| Compound | Space group | Case | Method | Result |
|---|---|---|---|---|
| Cs2IrF6 | Fm-3m | neutral Ir vacancy, 36-atom cell | r²SCAN | electronic density of states near the Fermi level (within about 0.4 eV) 0.704 states/eV per atom; spin polarization around the Fermi energy -81.58 %; total spin moment m_s of the cell 7 μB; largest atomic spin magnetic moment 1.021 μB |
| Ca3Mg2Ag | P4/mmm | - | optB88-vdW | electronic density of states near the Fermi level (within about 0.4 eV) 0.768 states/eV per atom |
| Ni2AgIn3 | Cmmm | - | HSE | electronic density of states near the Fermi level (within about 0.4 eV) 0.329 states/eV per atom |
| CaLa2CoBi | P4/mmm | neutral Bi interstitial, 30-atom cell | r2SCAN+rVV10 | electronic density of states near the Fermi level (within about 0.4 eV) 0.570 states/eV per atom |
| ScZr4Se8 | R-3m | point defect Vac(Zr)^{0} (site 2 of 2), 26-site supercell | EV93 | electronic density of states near the Fermi level (within about 0.4 eV) 0.389 states/eV per atom |
| NbPt6In | P4/mmm | - | HSE03 | electronic density of states near the Fermi level (within about 0.4 eV) 0.240 states/eV per atom |
| Zr6CoSi2 | P31m | point defect Zn(Co), 1 in every 6 substituted | HSE | electronic density of states near the Fermi level (within about 0.4 eV) 0.744 states/eV per atom |
| CrCo3 | P4/mmm | point defect Zn(Co) (next to 8 Co and 4 Cr), 1 in every 24 substituted | GGA-PBEsol | electronic density of states near the Fermi level (within about 0.4 eV) 1.327 states/eV per atom; spin polarization around the Fermi energy -20.22 %; total spin moment m_s of the cell 24.19 μB; largest atomic spin magnetic moment 1.537 μB |
| Mg2Ga | P6_3/mmc | point defect Ca(Mg), 1 in every 36 substituted | GGA-PBEsol | electronic density of states near the Fermi level (within about 0.4 eV) 0.387 states/eV per atom |
| LuPtAs | P6_3/mmc | point defect Ni(Pt), 1 in every 12 substituted | GGA-PBEsol | electronic density of states near the Fermi level (within about 0.4 eV) 0.300 states/eV per atom |
| Ag5Cu2 | I4/mmm | - | r2SCAN+D4 | electronic density of states near the Fermi level (within about 0.4 eV) 0.270 states/eV per atom |
| Zr2NbPt9 | P4/mmm | neutral Nb-on-Zr antisite, 24-atom cell | HISS | electronic density of states near the Fermi level (within about 0.4 eV) 0.554 states/eV per atom |